Simulation summary

formula & method & remark & result \\
\hline
In0.9375Al0.0625Sb/In0.875Al0.125As0.3125Sb0.6875 on InSb(001) & HSE06 with spin–orbit coupling & a layer has next to no gap & electron barrier from the first layer into the second -0.261 eV; hole barrier from the first layer into the second 0.025 eV; computed first layer's gap 0.160 eV; computed second layer's gap -0.076 eV \\
GaAs₀.₈₁₂₅P₀.₀₆₂₅Sb₀.₁₂₅/Ge, (110) orientation, at the in-plane lattice constant of GaAs & HSE06 with spin–orbit coupling & this method failed a lab check: barrier for electrons & electron barrier from the first layer into the second -0.026 eV \\